{"formula": "isolated neutral Cr–Y atom pair", "case": "lowest electronic state found, head-on collision, by centre-of-mass energy", "xc": "scalar-relativistic CCSD(T)", "remark": "not checked against measurements", "apsis of the collision at 1 eV [Å]": 1.861, "apsis of the collision at 30 eV [Å]": 1.271, "apsis of the collision at 100 eV [Å]": 1.022, "apsis of the collision at 300 eV [Å]": 0.804, "apsis of the collision at 1000 eV [Å]": 0.578, "apsis of the collision at 3000 eV [Å]": 0.3988}